Simulation summary

Calculations on the reaction Ru(EtCp)2 → C14H17Ru* + H* (by C-H scission; Ru(EtCp)2 = bis(ethylcyclopentadienyl)ruthenium) at a full inhibitor layer of (dimethylamino)trimethylsilane (bound by SiMe3(NMe2) → SiC5H14N* + ½ H2; 2.0 per nm²) on clean W(110) surface (in-plane cell area 1.48 nm²) with r²SCAN+rVV10 (remark: the inhibitors move aside, over an unknown barrier) yield a reacting C···H separation at the transition state of 1.42 Å, a reacting H···W separation at the transition state of 1.79 Å and a reacting C···W separation at the transition state of 2.43 Å.
Calculations on the reaction HfCp(NMe2)3 → C11H22HfN3* + H* (by C-H scission; HfCp(NMe2)3 = (cyclopentadienyl)tris(dimethylamido)hafnium) at a full inhibitor layer of CF3COOH (bound by CF3COOH → C2O2F3* + ½ H2; 6.1 per nm²), less one molecule per cell, on clean Cu(111) surface (in-plane cell area 1.48 nm²) with r²SCAN+rVV10 (remark: an unconfirmed saddle; the inhibitors move aside, over an unknown barrier) yield a reacting C···H separation at the transition state of 1.66 Å, a reacting H···Cu separation at the transition state of 2.93 Å and a reacting C···Cu separation at the transition state of 3.76 Å.
With r²SCAN+rVV10, we obtain for the reaction Hf(NMe2)4 → C8H23HfN4* + H* (by C-H scission; Hf(NMe2)4 = tetrakis(dimethylamido)hafnium) at a full inhibitor layer of benzotriazole (bound by benzotriazole → C6H5N3*; 1.9 per nm²) on clean Ru(0001) surface (in-plane cell area 1.57 nm²) a reacting C···H separation at the transition state of 1.58 Å, a reacting H···Ru separation at the transition state of 1.71 Å and a reacting C···Ru separation at the transition state of 2.44 Å.